Within DFT-r2SCAN, the Ca-vacancy pair (Ca_Zr–V_O) in baddeleyite (ZrO2) (net charge 0, at the O lattice position having 3 Zr atoms 2.05 to 2.16 Å away) (remark: such values missed their lab check) is found to have an O 1s BE shift vs. defect-free bulk in the initial-state approximation (single atom 3.1 Å from the defect centre, higher-valued of 2 environments at this distance) of 0.22 eV, an initial-state ΔEB(O 1s) w.r.t. perfect crystal (avg. of 2 atoms at r = 3.2 Å from defect center, lower-valued of 2 site types at this r) of -0.45 eV, an O 1s BE shift vs. defect-free bulk in the initial-state approximation (single atom 3.2 Å from the defect centre, higher-valued of 2 environments at this distance) of 0.51 eV, an O 1s binding energy shift relative to defect-free bulk in the initial-state approximation (single atom 3.3 Å from the defect centre) of 0.03 eV, an O 1s binding energy shift relative to defect-free bulk in the initial-state approximation (single atom 4.1 Å from the defect centre) of 0.04 eV and an O 1s binding energy shift relative to defect-free bulk in the initial-state approximation (single atom 5.1 Å from the defect centre) of 0.48 eV. The Al-Zn pair (Al_Ga–Zn_Ga) in monoclinic Ga2O3 (net charge -1, at the Ga lattice position having 6 O atoms 1.94 to 2.07 Å away) was studied in DFT-r2SCAN (remark: such values missed their lab check), where its O 1s binding energy shift relative to defect-free bulk in the initial-state approximation (single atom 3.2 Å from the defect centre) equals -0.50 eV, its O 1s binding energy shift relative to defect-free bulk in the initial-state approximation (single atom 3.3 Å from the defect centre) equals -0.40 eV, its O 1s binding energy shift relative to defect-free bulk in the initial-state approximation (single atom 3.4 Å from the defect centre) equals -0.79 eV and its O 1s binding energy shift relative to defect-free bulk in the initial-state approximation (single atom 3.5 Å from the defect centre) equals -0.73 eV. Ta on Hf's site next to a vacancy of Hf in HfZrO4 (Pc) (polar orthorhombic phase, Hf and Zr in alternate (001) planes, charge -1) was studied in DFT-r2SCAN (remark: such values missed their lab check), where its O 1s BE shift vs. defect-free bulk in the initial-state approximation (single atom 3.0 Å from the defect centre, higher-valued of 2 environments at this distance) equals 1.12 eV, its O 1s binding energy shift relative to defect-free bulk in the initial-state approximation (single atom 3.1 Å from the defect centre) equals -0.90 eV, its O 1s binding energy shift relative to defect-free bulk in the initial-state approximation (single atom 3.2 Å from the defect centre) equals -0.69 eV, its O 1s binding energy shift relative to defect-free bulk in the initial-state approximation (single atom 3.3 Å from the defect centre) equals -0.71 eV, its O 1s binding energy shift relative to defect-free bulk in the initial-state approximation (single atom 3.4 Å from the defect centre) equals -0.15 eV and its O 1s binding energy shift relative to defect-free bulk in the initial-state approximation (single atom 3.6 Å from the defect centre) equals -0.27 eV. Within DFT-r2SCAN, the F-In pair (F_O–In_Hf) in m-HfO2 (net charge -2, at the O lattice position having 3 Hf atoms 2.04 to 2.14 Å away) (remark: such values missed their lab check) is found to have an O 1s binding energy shift relative to defect-free bulk in the initial-state approximation (single atom 2.5 Å from the defect centre) of -0.66 eV, an initial-state O 1s core-level binding-energy shift relative to the perfect crystal (single atom 2.7 Å from the defect center, lower value of the 2 inequivalent sites at that distance) of -0.73 eV, an O 1s BE shift vs. defect-free bulk in the initial-state approximation (single atom 2.7 Å from the defect centre, higher-valued of 2 environments at this distance) of -0.29 eV, an initial-state O 1s core-level binding-energy shift relative to the perfect crystal (single atom 2.8 Å from the defect center, lower value of the 2 inequivalent sites at that distance) of -0.48 eV, an O 1s BE shift vs. defect-free bulk in the initial-state approximation (single atom 2.8 Å from the defect centre, higher-valued of 2 environments at this distance) of -0.30 eV and an O 1s binding energy shift relative to defect-free bulk in the initial-state approximation (single atom 2.9 Å from the defect centre) of -0.65 eV.